Simulation summary

monoclinic Cu₂SiS₃ | optB88-vdW | average volume per atom 18 Å³/atom
Sn₂InAu (space group No. 99) | LDA | mean density of states in a window of roughly ±0.2 eV centred on EF 0.454 states/eV per atom
AlGa₂BP₄ (space group No. 160) | HSE06 | calculated bandgap 1.7 eV
SrSnO₃ (strontium stannate) (space group No. 12), with the lattice vectors of CaSnO₃ | r²SCAN | lowest zone-centre optic mode frequency (negative when imaginary) 75.14 cm-1 | mean clamped-ion dielectric constant 3.628 | zero-frequency electronic refractive index (directional average) 1.905
K2RbIrH6 (space group Fm-3m) | PET-OMAD-S+D3(BJ) (machine-learned potential) | enthalpy of formation -0.4 eV per atom
chalcopyrite zinc silicon phosphide (space group No. 122), [110] axis strained uniaxially by -1% | PET-OMat-S (machine-learned potential) | strain energy 0.937 meV per atom | axial stress under uniaxial loading (tensile positive) -1.507 GPa
K₄RbCsTe₂H₂ (space group No. 139) | r²SCAN (remark: without LO-TO splitting) | maximum zone-center phonon frequency (no LO-TO splitting) 881 cm-1
La2ZnHgHf2As6 (space group Pm) | HSE03 (remark: doubtful: the cell and its end members may not have kept one structure) | ΔE_mix vs. P21/m LaZnHfAs₃ and P21/m LaHgHfAs₃ 1.564 meV per atom
Zn₅MgS₂Se₄ (space group No. 8) | r²SCAN | average volume per atom 22 Å³/atom
Y3AuZn2 (space group P-3m1) | HSE12s | mean density of states in a window of roughly ±0.2 eV centred on EF 0.631 states/eV per atom
Pd₄La₂CaSrAs₄ (space group No. 12) | AM05 | calculated bandgap 0.0 eV
KBrF₂ (space group No. 194) | HSE06 | calculated bandgap 4.3 eV
InAl₃O₄Cl₄ (space group No. 42) | LDA | enthalpy of formation -2.4 eV per atom
Te₄Sb₃AsCl₄ (space group No. 8) | PET-MAD-S 1.6+D3(BJ) (machine-learned potential) | lowest zone-centre optic mode frequency (negative when imaginary) 29.13 cm-1
Co₂NbTa₃ (space group No. 42) | PET-OMat-S (machine-learned potential) | enthalpy of formation -0.2 eV per atom
AlScIn₂O₆ (space group No. 148) | PET-OMat-S (machine-learned potential) | shear modulus (VRH average) 81.42 GPa | Young's modulus E in the Hill approximation 205.5 GPa | elastic stiffness c11 313.5 GPa | elastic stiffness c12 125.1 GPa | elastic stiffness c13 65.18 GPa | elastic stiffness c33 204.5 GPa